We ran ωB97M-V//ωB97X-D3(BJ) on gaseous Hf(OMe)4(AsH3) (name: (arsine)tetramethoxohafnium) and found that its contribution of arsenic 4p atomic orbitals to the molecular orbital holding the excess electron in the rearranged anion is 56 %, its contribution of hydrogen 1s atomic orbitals to the molecular orbital holding the excess electron in the rearranged anion is 25 %, its contribution of hafnium 5d atomic orbitals to the molecular orbital holding the excess electron in the rearranged anion is 9 %, its contribution of oxygen 2p atomic orbitals to the molecular orbital holding the excess electron in the rearranged anion is 4 % and its √⟨r²⟩ for the orbital holding the added electron in the rearranged anion is 2.1 Å.